Calculated properties

- Zn6SeS5 in P31m: optB86b-vdW+U (remark: doubtful: it includes the strain energy of another functional's geometry) energy of mixing from ZnS and ZnSe in the P63mc structure 4.024 meV/atom
- Zn3Se2S in Cmc21: Stillinger-Weber (force field) energy of mixing from ZnS and ZnSe in the P63mc structure 4.722 meV/atom